| crystal | symmetry | case | functional | remark | result |
|---|---|---|---|---|---|
| GaS | R-3m | Cr substituting for S, 12.5% Cr | PBEsol+SOC | - | net spin moment of the cell 3.999 μB; largest spin moment on one atom 3.625 μB; largest orbital moment on one atom, in size 0.020 μB |
| Ca2K2PAs | P4mm, No. 99 | germanium substituting for arsenic (GeAs), substituted fraction x = 1/4 | r2SCAN+rVV10 | - | net spin moment of the cell 1 μB; largest spin moment on one atom 0.429 μB |
| orthorhombic perovskite GaLaO3 | - | cadmium substituting for gallium (CdGa), substituted fraction x = 1/8 | r2SCAN | - | net spin moment of the cell 1 μB; largest spin moment on one atom 0.131 μB |
| Ca7Mg2N6 | C2/m | S substituting for N (5-fold site), 1 in 12 | r2SCAN+D4 | - | net spin moment of the cell 1 μB; largest spin moment on one atom 0.050 μB |
| ZnCs3H5 | I4/mcm, No. 140 | gold substituting for zinc (AuZn), substituted fraction x = 1/4 | LDA | - | net spin moment of the cell 0.906 μB; largest spin moment on one atom 0.238 μB |
| ramsdellite TiO2 | Pnma | P substituting for O (site 1 of 2), 1 in 16 | PBEsol | doubtful: the moment doesn't fit the electron count, so bands are partly filled on this k-mesh | net spin moment of the cell 0.875 μB; largest spin moment on one atom 0.379 μB |
| FeCu2SiSe4 | Fmm2, No. 42 | antimony substituting for silicon (SbSi), substituted fraction x = 1/4 | BEEF-vdW | doubtful | net spin moment of the cell 0.314 μB; largest spin moment on one atom 3.067 μB |
| ZnTe | F-43m | V substituting for Zn, 25% V | r2SCAN | - | net spin moment of the cell 3 μB; largest spin moment on one atom 2.667 μB |
| LuYO3 | R-3, No. 148 | titanium substituting for yttrium (TiY), substituted fraction x = 1/6 | PBEsol+U | - | net spin moment of the cell 1 μB; largest spin moment on one atom 0.887 μB |
| Mn2Ca2O2SSe | P1, No. 1 | neutral vacancy on the selenium sublattice (VSe), 32-site supercell | PBEsol | doubtful: it relaxed to a cell whose proportions differ from the given one's by over 8% | net spin moment of the cell 0.000 μB; largest spin moment on one atom 3.636 μB |
| AgC4N3 | Ima2 | Ge substituting for N (site 1 of 2), 1 in 12 | TASK | - | net spin moment of the cell 1 μB; largest spin moment on one atom 0.237 μB |
| Ag3RuCa2O6 | C2/m, No. 12 | mercury substituting for silver (HgAg) (3-fold site), substituted fraction x = 1/9 | r2SCAN | not the ground state | net spin moment of the cell 8 μB; largest spin moment on one atom 1.735 μB |
| Zn4S3Te | R3m, No. 160 | neutral vacancy on the zinc sublattice (VZn) (site 1 of 4), 32-site supercell | r2SCAN | doubtful | net spin moment of the cell 0.222 μB; largest spin moment on one atom 0.049 μB |
| β-NaFeO2-type MgSiN2 | - | cobalt substituting for magnesium (CoMg), substituted fraction x = 1/8 | mTASK | - | net spin moment of the cell 2.998 μB; largest spin moment on one atom 2.643 μB |
| Ga3InSb4 | Pm, No. 6 | neutral antimony-on-gallium antisite (SbGa) (site 1 of 3), 32-site supercell | r2SCAN | - | net spin moment of the cell 0.000 μB; largest spin moment on one atom 0.000 μB |
| Cu2Te2O5Cl2 | P-4, No. 81 | sulfur substituting for chlorine (SCl), substituted fraction x = 1/8 | r2SCAN | not the ground state | net spin moment of the cell 7 μB; largest spin moment on one atom 0.661 μB |
| LiNb3O8 | Cm | Mg substituting for Li, 1 in 4 | r2SCAN | doubtful | net spin moment of the cell 0.500 μB; largest spin moment on one atom 0.142 μB |
| AlNaPO4F | C2/c, No. 15 | neutral aluminum-on-phosphorus antisite (AlP), 48-site supercell | r2SCAN+rVV10 | - | net spin moment of the cell 2 μB; largest spin moment on one atom 0.422 μB |
| Al3GaIn2N6 | Pm, No. 6 | neutral nitrogen self-interstitial (N_{i}), 24-site supercell | BEEF-vdW | - | net spin moment of the cell 1 μB; largest spin moment on one atom 0.463 μB |
| Co7RuTa3Ti | R3m, No. 160 | iron substituting for ruthenium (FeRu), substituted fraction x = 1/4 | PBEsol | doubtful | net spin moment of the cell 8.5 μB |
| SnS2 | R-3m, No. 166 | calcium substituting for tin (CaSn) (site 2 of 2), substituted fraction x = 1/12 | RS-DDH | - | net spin moment of the cell 2 μB |
| Ga8Te3Se4S | P1, No. 1 | arsenic substituting for selenium (AsSe) (site 3 of 4), substituted fraction x = 1/8 | r2SCAN+D3(BJ) | doubtful: the moment doesn't fit the electron count, so bands are partly filled on this k-mesh | net spin moment of the cell 0.556 μB; largest spin moment on one atom 0.054 μB |
| Ge3N4 | I4_1/amd, No. 141 | molybdenum substituting for germanium (MoGe) (6-fold site), substituted fraction x = 1/12 | r2SCAN+rVV10 | - | net spin moment of the cell 2 μB; largest spin moment on one atom 1.231 μB |
| MnBaCO3F2 | P6_3/m, No. 176 | strontium substituting for barium (SrBa), substituted fraction x = 1/6 | r2SCAN+rVV10 | - | net spin moment of the cell 30 μB; largest spin moment on one atom 4.297 μB |